Calculated properties

Crystal	Symmetry	System	Theory	Remark	Result
LaSc2RuO6	R3	-	PBEsol	-	maximum spin magnetic moment on a single atom 0.592 Bohr magnetons
LiNbO3-type MnO3Sn	-	-	PBE	not the ground state	maximum spin magnetic moment on a single atom 4.425 Bohr magnetons
CdCl2-type CoCl2	R-3m	sheet, 4 layers	rev-vdW-DF2	-	maximum spin magnetic moment on a single atom 2.482 Bohr magnetons
cubic F12K4MgNi3	Im-3m	-	r2SCAN0	not the ground state	maximum spin magnetic moment on a single atom 1.840 Bohr magnetons
monoclinic BaCo3O6Sr2	C2	-	LDA	-	maximum spin magnetic moment on a single atom 2.135 Bohr magnetons; ΔE_mix vs. P3121 BaCoO2 and P3121 SrCoO2 0.667 meV atom⁻¹
tetragonal HfO8Si2Zr	I-4	neutral Si vacancy (site 1 of 2), 24-site supercell	PBE	doubtful	maximum spin magnetic moment on a single atom 0.430 Bohr magnetons
orthorhombic AlCoNiRh2Ti3	Amm2	-	PBEsol	doubtful	maximum spin magnetic moment on a single atom 0.868 Bohr magnetons
MnPtSb	F-43m	(110) surface, 6.6 Å film	PBE	-	maximum spin magnetic moment on a single atom 3.966 Bohr magnetons